Computed values

DFT (PBEsol) predicts that In_Ta at the 1/2⟨111⟩ edge dislocation in Ta in Im-3m (dislocation with b = 1/2⟨111⟩ lying along ⟨112⟩ in the (110) slip plane, defect–image distance 8.0 Å along the line) has a nearest-neighbor distance of In at the dislocation core of 2.88 Å, a net charge of In at the dislocation core from Löwdin population analysis of -0.76 e, a distance from the dislocation core center to the most stable site of 1.9 Å and a Voronoi excess volume of its most favourable core site before segregation of 11.5 %.